Calculated properties

BEEF-vdW gives Pt substituting for Pd in Cu13Pd2 [P-1] (1 in 4) a density of states within about 0.4 eV of the Fermi level of 0.307 states/eV per atom.

r²SCAN+D3(BJ)-ATM gives As substituting for O (site 4 of 4) in VBa2O4 [P21/c] (1 in 16) a net spin moment of the cell of 3 μB and a largest spin moment on one atom of 0.738 μB.

SOGGA11 gives a neutral Pt vacancy (next to 3 Al, 5 Cu and 3 Pt) in Pt4Cu3Al3 [P1] (30-atom cell, from the pure elements) (remark: doubtful: it includes the strain energy of another functional's geometry) a defect formation energy of 1.77 eV.

DFT (r2SCAN) predicts that AgAu2RhMg4(11-20) surface [R-3m] (9.1 Å film) has a calculated band gap of 0.00 eV.

HISS gives ordered Cs0.5Rb0.5MnBr3 [P-6m2] (remark: not the ground state) a hole mass (harmonic mean over directions) of 1.005 m_e, a highest zone-centre vibration of the computed cell of 229.0 cm⁻¹, a largest spin moment on one atom of 4.688 μB and an energy of mixing from CsMnBr3 and RbMnBr3 in the P63/mmc structure of 0.723 meV/atom.

r²SCAN+D3(BJ) gives In substituting for Mg in AlMgB4 [P6/mmm] (1 in 4) a density of states within about 0.4 eV of the Fermi level of 0.083 states/eV per atom.

rev-vdW-DF2 predicts that Nb6CN2(10-10) surface [P-31m] (4.6 Å film) (remark: doubtful: it includes the strain energy of another functional's geometry) has a surface energy of 2.85 J/m2.

hybrid DFT (HSE06) predicts that Au3GeSb(010) surface [P-1] (6.2 Å film) has a density of states within about 0.2 eV of the Fermi level of 0.319 states/eV per atom.

hybrid DFT (HSE06) gives Sc2Y3SiTe5 [C2/m] a density of states within about 0.4 eV of the Fermi level of 0.251 states/eV per atom.

r²SCAN+rVV10 predicts that a neutral O vacancy (site 2 of 3) in Sc2MnNiO6 [P21/c] (40-atom cell, from the pure elements) (remark: not the ground state; doubtful: it includes the strain energy of another functional's geometry) has a defect formation energy of 4.40 eV.

DFT (r2SCAN) gives Pd2AsSe [P21/c] an energy of formation of -0.34 eV/atom.

DFT (PBEsol) predicts that Sb substituting for P in hexagonal Cu3P (1 in 6) has a density of states within about 0.4 eV of the Fermi level of 0.187 states/eV per atom.

DFT (PBEsol) gives the (10-10) surface of Sc2InN [P63/mmc] (14.0 Å film) a calculated band gap of 0.00 eV.

hybrid DFT (HSE06) predicts that vanadium substituting for Al in Al2NiO4 [I41/amd] (1 in 8) has a density of states within about 0.4 eV of the Fermi level of 0.000 states/eV per atom, a net spin moment of the cell of 8 μB and a largest spin moment on one atom of 1.740 μB.

MS1 predicts that neutral Sb on the Sc site (site 1 of 2) in a sheet of Bi2Sc2Sb2Te9 (30-atom cell, from the pure elements) (remark: doubtful: it includes the strain energy of another functional's geometry) has a defect formation energy of 3.06 eV.

vdW-DF gives MoNb2Si2 [P4/mbm] a density of states within about 0.4 eV of the Fermi level of 0.637 states/eV per atom.

DFT (r2SCAN) predicts that a neutral Cu interstitial defect in TlLa2NaTe4 [P2/m] (32-atom cell, from the pure elements) has a defect formation energy of 1.47 eV.

DFT (r2SCAN) gives La2RhPt3Si4 [P-4m2] a lattice constant a of 4.250 Å and a lattice constant c of 9.994 Å.

revTPSS predicts that Mn3Nb2Ge [R-3m] has a density of states within about 0.4 eV of the Fermi level of 1.008 states/eV per atom, a spin polarisation near the Fermi level of 34.78 % and a largest spin moment on one atom of 1.409 μB.

hybrid DFT (HSE06) predicts that the (111) surface of L12 TiIr3 [Pm-3m] (8.9 Å film) has a calculated band gap of 0.00 eV.

DFT (PBEsol) predicts that IrCdRbCl6 [P312] has an elastic constant C33 of 18.47 GPa, an elastic constant C44 of 6.76 GPa, a Poisson's ratio (Hill average) of 0.321, a longitudinal speed of sound in a polycrystal of 2.725 km/s, a transverse speed of sound in a polycrystal of 1.398 km/s and an elastic Debye temperature of 151.3 K.

DFT (PBEsol) predicts that CrMoW(11-20) surface [P3m1] (4.3 Å film) (remark: doubtful) has a density of states within about 0.2 eV of the Fermi level of 1.235 states/eV per atom.

DFT (r2SCAN) predicts that Sn substituting for As in Ir2SrAs2 [I4/mmm] (1 in 10) has a lattice constant a of 4.077 Å, a lattice constant c of 12.31 Å, a mean distance from the doped site to its 4 nearest neighbours of 2.646 Å and a change in volume per atom of 1.536 %.

EAM (force field) predicts that CoPd2Ni [R3m] (remark: without LO-TO splitting) has a top optical phonon of 271 cm-1.